Calculated properties

Compound; Symmetry; Theory; Remark; Formation energy [eV/atom]
ordered LiI0.75Cl0.25; Pm-3m, No. 221; rSCAN; doubtful: it includes the strain energy of another functional's geometry; -1.58
C38-type AlMnGe; -; PBEsol; -; -0.23
Ti2SiGe; Pmmm; BLYP; doubtful: it includes the strain energy of another functional's geometry; -0.23
Nb8As5P3; P1; PBEsol; doubtful: it includes the strain energy of another functional's geometry; -0.84
Mo2NbTi; Imm2, No. 44; PBE; doubtful: it includes the strain energy of another functional's geometry; -0.11
Ga3CuCo; P3m1, No. 156; PBE; -; -0.22
HfBa2O4; I4/mmm, No. 139; LDA; doubtful: it includes the strain energy of another functional's geometry; -3.63
Ta2NbAsO10; Amm2; MACE-MPA-0 (machine-learned potential); -; -2.44